Computed values

| crystal | space group | case | method | E_vac − E_VBM [eV] |
|---|---|---|---|---|
| Ga3AlPAs3 | P3m1 | (11-20) surface, 5.9 Å thick layer | HISS+SOC | 6.1 |
| Ca2BN2F | Pnma | (001) surface, 14.9 Å thick layer | PBEsol | 4.6 |